Computed values

According to r2SCAN meta-GGA, Zn2SiO5 [Imm2] (at 300 K) has a median free path (heat carriers) of 55 nm, a median speed (heat carriers) of 2.7 km/s and a median lifetime (heat carriers) of 17 ps. At the r2SCAN meta-GGA level, YAsO3 [R3m] (at 300 K) shows a median free path (heat carriers) of 58 nm, a median speed (heat carriers) of 2.4 km/s and a median lifetime (heat carriers) of 19 ps. According to r2SCAN meta-GGA, CaGeF6 [R-3] (at 300 K) has a median free path (heat carriers) of 8.9 nm, a median speed (heat carriers) of 2.4 km/s and a median lifetime (heat carriers) of 3.6 ps. At the r2SCAN meta-GGA level, MoO3 [R3c] (at 300 K) shows a median free path (heat carriers) of 10 nm, a median speed (heat carriers) of 3.0 km/s and a median lifetime (heat carriers) of 3.2 ps. According to r2SCAN+U, CoIn2TeO8 [Cmmm] (at 600 K) has a median free path (heat carriers) of 8.4 nm, a median speed (heat carriers) of 3.5 km/s and a median lifetime (heat carriers) of 2.2 ps. At the r2SCAN meta-GGA level, epsilon-Zn(OH)2 (at 300 K) shows a median free path (heat carriers) of 60 nm, a median speed (heat carriers) of 2.2 km/s and a median lifetime (heat carriers) of 23 ps. At the r2SCAN+rVV10 level, NbS2Br2 [P-1] (at 600 K) shows a median free path (heat carriers) of 21 nm, a median speed (heat carriers) of 2.4 km/s and a median lifetime (heat carriers) of 7.6 ps. According to r2SCAN meta-GGA, Ag2Zn(CO3)2 [R-3] (at 300 K) has a median free path (heat carriers) of 5.0 nm, a median speed (heat carriers) of 2.0 km/s and a median lifetime (heat carriers) of 2.4 ps. According to r2SCAN meta-GGA, rock-salt TiC [Fm-3m] (at 300 K) has a median free path (heat carriers) of 66 nm, a median speed (heat carriers) of 5.2 km/s and a median lifetime (heat carriers) of 12 ps. At the r2SCAN meta-GGA level, Pt3In2 [P63/mmc] (at 600 K) shows a median free path (heat carriers) of 11 nm, a median speed (heat carriers) of 1.8 km/s and a median lifetime (heat carriers) of 5.8 ps. According to r2SCAN+U, corundum-type Co4Nb2O9 (at 300 K) has a median free path (heat carriers) of 33 nm, a median speed (heat carriers) of 3.1 km/s and a median lifetime (heat carriers) of 7.7 ps. At the r2SCAN meta-GGA level, Na3FeS3 [P21/c] (at 300 K) shows a median free path (heat carriers) of 10 nm, a median speed (heat carriers) of 2.2 km/s and a median lifetime (heat carriers) of 4.2 ps.